AgFeO₃ (space group Cmcm) was studied in r2SCAN+U, where its theoretical smallest direct band-gap energy Eg,dir equals 0.47 eV.

Within r2SCAN+U, VO (space group Pmmn) is found to have a density ρ of 5.55 g/cm^3 and an energy relative to competing phases of -2 meV atom⁻¹. When VO (Fm-3m) is measured, the density is 5.5 g/cm³.

Within TDDFT on the F centre (PBE0, in an embedded cluster), K₄MgBr₆ (space group R3̄c) is found to have a band-averaged optical absorption energy of the F centre calculated with TD-DFT of 2.61 eV, a TDDFT transition energy of the lowest F-center sub-band of 2.29 eV and a F-center band splitting (TDDFT) of 0.59 eV.

Within r2SCAN+rVV10, Rb₂NaLiCa₄I₁₂ (space group P2₁/c) is found to have an atomic volume of 39.8 A^3/atom.

CsKAgNbS₄ (space group I4̄) was studied in r2SCAN+rVV10, where its density ρ equals 3.55 g/cm^3, its energy relative to competing phases equals 55 meV atom⁻¹ and its cohesion energy equals 4.12 eV/atom.

Within r2SCAN, K₈Tl₃Zn₂F₁₅ (space group I4mm) is found to have a net spin moment of 0.00 μ_B/atom.

Mn2TiSi4O12 (space group P-1) was studied in r2SCAN+U+rVV10, where its atomic volume equals 12.1 A^3/atom.

Within r2SCAN+D4, Lu₄Hf₃S₁₂ (space group P3̄) is found to have a ΔHf of -2.03 eV/atom.

Within r2SCAN+rVV10, Bi₁₅TcO₈Se₁₆ (space group P4mm) is found to have a density ρ of 8.05 g/cm^3, an energy relative to competing phases of 81 meV atom⁻¹ and a cohesion energy of 3.45 eV/atom.

Within r2SCAN, Rb₄BaCaH₈ (space group Pmna) is found to have a r2SCAN high-frequency relative permittivity of 2.80.

L12 Fe3Ga (space group Pm-3m) was studied in r2SCAN, where its density ρ equals 8.17 g/cm^3, its energy relative to competing phases equals -28 meV atom⁻¹, its cohesion energy equals 4.33 eV/atom and its total DOS at the Fermi energy equals 0.38 per eV per atom.

Within r2SCAN, Mo₁₃As₂ (space group I4/mmm) is found to have a ΔHf of -0.01 eV/atom.

Within r2SCAN, the (011) surface of BaTi5O11 (space group P21/c) is found to have an ionisation energy of 7.37 eV.

Within r2SCAN, NiCu₂Al₃ (space group R3̄m) is found to have a density ρ of 5.66 g/cm^3, an energy relative to competing phases of 25 meV atom⁻¹, a cohesion energy of 4.26 eV/atom and a total DOS at the Fermi energy of 0.21 per eV per atom.

Within r2SCAN+rVV10, GaTaF₆ (space group P4₂/mcm) is found to have an atomic volume of 16.0 A^3/atom.

Within r2SCAN+rVV10, RuP₄O₁₁ (space group P1̄) is found to have an atomic volume of 12.4 A^3/atom.

Within r2SCAN, HgMo₇Si₁₄N₂₈ (space group P6̄m2) is found to have a ΔHf of -1.07 eV/atom.

NaAgSnTe₂(1 0 0) (space group Pnma) was studied in r2SCAN+rVV10, where its ionisation energy equals 4.47 eV.

LiAc₂AgO₄ (space group P4/mmm) was studied in r2SCANh, where its net spin moment equals 0.00 μ_B/atom.

Sr₂LaTe₃ (space group I4/mmm) was studied in r2SCAN, where its net spin moment equals 0.00 μ_B/atom.

Mn₅Co₆Si (space group Immm) was studied in r2SCAN, where its modulus of rigidity (G) equals 128 GPa and its Young's modulus (Y) equals 321 GPa.

Within r2SCAN, Y₂Al₂C₃ (space group R3̄m) is found to have a density ρ of 4.55 g/cm^3, an energy relative to competing phases of 59 meV atom⁻¹, a cohesion energy of 5.89 eV/atom and a total DOS at the Fermi energy of 0.16 per eV per atom.

Ba4Ir9O27 (space group P-3m1) (double counting: following, kelvin: 600) was studied in r2SCAN+DMFT at 600 K, where its magnetic-ion contribution to the states at the poorer edge of the DMFT gap (0 if there is no gap or a wide band sets it) equals 0.00 %.

Within HSE06, KAs3O6 (space group I-4) is found to have a ΔHf of -1.34 eV/atom.

Within r2SCAN, Ta₂RuAu(0 0 1) (space group P4/nmm) is found to have an adsorption energy of the undissociated H₂O molecule with the r²SCAN meta-GGA of -0.24 eV.

La₃CuO(0 0 1) (space group Cmcm) was studied in r2SCAN, where its work function Φ equals 2.46 eV.

Within r2SCAN, Cr₈Mn (space group I4/mmm) is found to have a modulus of rigidity (G) of 108 GPa and a Young's modulus (Y) of 225 GPa.

Within r2SCAN, NiAl₆TiO₁₂ (space group R3̄) is found to have a modulus of rigidity (G) of 134 GPa and a Young's modulus (Y) of 338 GPa.

Within r2SCAN, La₃Ta₃N₈ (space group Pc) is found to have a net spin moment of 0.00 μ_B/atom.

Within r2SCAN, Fe₅SiB₂(1 1 1) (space group I4/mcm) is found to have a surface energy per unit area of 2.47 J m⁻².

Within r2SCAN+rVV10, RhZnSb (space group F4̄3m) is found to have a theoretical energy band gap of 0.00 eV.

ScO(IO₃) (space group Pnma) was studied in HSE06, where its theoretical smallest direct band-gap energy Eg,dir equals 3.33 eV.